First-principles data

Crystal & Symmetry & Method & Remark & Result \\
\hline
beta-tin Si & I41/amd & DFT (PBE) & - & density of states within about 0.2 eV of the Fermi level 0.343 states/eV per atom; mean Fermi velocity 12.90 10⁵ m/s \\
orthorhombic ScGe (scandium germanide) & Cmcm, orthorhombic & PBEsol+SOC & doubtful & mean Fermi velocity 4.505 10⁵ m/s \\
cubic MoCu$_{2}$Al intermetallic & F-43m, cubic & r2SCAN meta-GGA & doubtful & formation energy 0.15 eV per atom \\
tetragonal AgPS$_{4}$Zn & I-4, tetragonal & PET-OMat-S+D3(BJ) (machine-learned potential) & - & shear modulus (Hill average) 14.01 GPa; Young's modulus (Hill average) 37.56 GPa; elastic constant C11 53.80 GPa; elastic constant C12 24.29 GPa; elastic constant C13 37.12 GPa; elastic constant C33 53.99 GPa \\